Computed values

1. MgZnGeO4 (space group C2/m): SCAN calculated energy gap 2.82 eV
2. trigonal In2AlSb3 (space group P3m1, trigonal): HSE06@PBE calculated energy gap 0.87 eV